{"compound": "α-germanium", "system": "cobalt interstitial (Co_i), at the measured lattice, charge +1, spin 1, about Td symmetry, nucleus: Ge with 4 Ge at 2.44 to 2.45 Å, 4.98 Å from the atom with the most spin, mean of 4 alike", "method": "DD-PBE0 on HSE06 geometries", "remark": "the isotropic part lacks core polarization", "isotropic ⁷³Ge hyperfine coupling a [MHz]": 1.36, "axial ⁷³Ge hyperfine coupling b (A∥ = a + 2b) [MHz]": 0.00}
{"compound": "rutile germanium oxide", "system": "zinc atom occupying a germanium lattice site (Zn_Ge), charge -1, spin 1/2, about D2h symmetry, nucleus: Ge with 6 O at 1.87 to 1.92 Å, 3.42 Å from the atom with the most spin, mean of 4 alike", "method": "r2SCAN on HSE06 geometries", "remark": "the isotropic part lacks core polarization", "isotropic ⁷³Ge hyperfine coupling a [MHz]": 3.44, "axial ⁷³Ge hyperfine coupling b (A∥ = a + 2b) [MHz]": -0.15}